1. S on Si's site with added H near the interface of SiO2 on Si0.75Ge0.25(001) strained to Si, 3.9 Å deep in Si0.75Ge0.25, measured from interface 1: r²SCAN (remark: one site in one model; not checked against measurements) binding energy (positive if bound) relative to interstitial H 8.3 Å into the Si0.75Ge0.25 (Fermi level at the VBM of Si0.75Ge0.25) 1.68 eV, binding energy (positive if bound) relative to interstitial H 8.3 Å into the Si0.75Ge0.25 (Fermi level at mid-gap of Si0.75Ge0.25) 1.89 eV, binding energy (positive if bound) relative to interstitial H 8.3 Å into the Si0.75Ge0.25 (Fermi level at the CBM of Si0.75Ge0.25) 1.48 eV
2. N on Si's site with added H near the interface of pseudomorphic Si0.75Ge0.25 on Si(001), 7.9 Å into the Si0.75Ge0.25 from interface 1: HSE (remark: one site in one model; the passivant doesn't stay bonded at the defect; not checked against measurements) binding energy (positive if bound) relative to interstitial H 8.3 Å into the Si0.75Ge0.25 (Fermi level at the VBM of Si0.75Ge0.25) 1.36 eV, binding energy (positive if bound) relative to interstitial H 8.3 Å into the Si0.75Ge0.25 (Fermi level at mid-gap of Si0.75Ge0.25) 1.97 eV, binding energy (positive if bound) relative to interstitial H 8.3 Å into the Si0.75Ge0.25 (Fermi level at the CBM of Si0.75Ge0.25) 1.19 eV